{"formula": "triclinic C14H14N4O6", "sg": "P-1", "case": "under 1.5 GPa", "xc": "PET-OMat-S+D3(BJ) (machine-learned potential)", "lowest zone-center optical phonon frequency (negative if imaginary) [1/cm]": 66.33}
{"formula": "Hf2PtS2Se4", "sg": "Cm", "case": "+1% uniaxial strain along [001]", "xc": "evGW0@r²SCAN", "computed smallest direct gap [eV]": 1.851}
{"formula": "rhombohedral Ba2TlVO6", "sg": "R-3", "xc": "DFT (r2SCAN)", "remark": "doubtful; without LO-TO splitting", "highest Γ-point phonon frequency [1/cm]": 749}
{"formula": "monoclinic AgTiTe2", "sg": "Cm", "xc": "MACE-MPA-0 (machine-learned potential)", "incompressibility [GPa]": 48}
{"formula": "Co2Ga2S5", "sg": "P63/mmc", "xc": "r²SCAN+rVV10", "lattice parameter along the a axis [Å]": 3.555, "c lattice constant [Å]": 28.84, "density ρ [g/cm3]": 4.392, "average distance from each atom to its closest neighbor [Å]": 2.280}
{"formula": "monoclinic MgNiPt3S5O3", "sg": "Cm", "xc": "r²SCAN+rVV10", "V/N [Å³ per atom]": 16.4}
{"formula": "Y2Cr2B3", "sg": "C2/m", "case": "on the lattice of Y2Cr2C3", "xc": "PBEsol+DMFT", "largest paramagnetic-state d-shell local moment at long times [μB]": 0.244, "largest instantaneous d-shell magnetic moment [μB]": 1.902, "effective mass enhancement": 1.157}
{"formula": "Nb2Mn3Pt", "sg": "P63/mmc", "xc": "r²SCAN-L", "remark": "doubtful: it includes the strain energy of another functional's geometry", "formation energy per atom [eV atom⁻¹]": -0.24}